According to r²SCAN, wurtzite Zn0.67Mg0.33O with Si on 2.08% of the cation sites and compensating vacancies on 2.08% of the cation sites (stress-free, one quasi-random Zn30Mg16SiO48 cell, single domain) (remark: not checked against measurements) has an elastic stiffness constant C11 of 188 GPa, an elastic stiffness constant C12 of 106 GPa, an elastic stiffness constant C13 of 96 GPa, an elastic stiffness constant C33 of 181 GPa and an elastic stiffness constant C44 of 42 GPa.
According to PBEsol, polar orthorhombic (Pca21) ZrO2 with Ba on 3.12% of the cation sites and Mo on 3.12% of the cation sites (cell and ions relaxed to zero stress, single Zr30BaMoO64 SQS cell, single-domain state, 1 along the long axis, 3 along P measured from the fluorite phase) (remark: not checked against measurements) has an elastic stiffness constant C11 of 292 GPa, an elastic stiffness constant C22 of 344 GPa, an elastic stiffness constant C33 of 326 GPa, an elastic stiffness constant C23 of 121 GPa, an elastic stiffness constant C13 of 87 GPa and an elastic stiffness constant C12 of 119 GPa.
At the PBEsol level, polar orthorhombic (Pca21) HfO2 with Ca on 3.12% of the cation sites and Ta on 6.25% of the cation sites (stress-free, one quasi-random Hf29Ta2CaO64 cell, single domain, axis 1 the long one and 3 along the polarization as counted from fluorite) (remark: not checked against measurements) shows an elastic stiffness constant C11 of 380 GPa, an elastic stiffness constant C22 of 390 GPa, an elastic stiffness constant C33 of 379 GPa, an elastic stiffness constant C23 of 129 GPa, an elastic stiffness constant C13 of 116 GPa and an elastic stiffness constant C12 of 149 GPa.
According to r²SCAN, polar orthorhombic (Pca21) Hf0.5Zr0.5O2 with Mg on 6.25% of the cation sites and Ta on 12.5% of the cation sites (cell and ions relaxed to zero stress, single Hf13Zr13Ta4Mg2O64 SQS cell, single-domain state, 1 along the long axis, 3 along P measured from the fluorite phase) (remark: not checked against measurements) has an elastic stiffness constant C11 of 321 GPa, an elastic stiffness constant C22 of 384 GPa, an elastic stiffness constant C33 of 380 GPa, an elastic stiffness constant C23 of 122 GPa, an elastic stiffness constant C13 of 85 GPa and an elastic stiffness constant C12 of 122 GPa.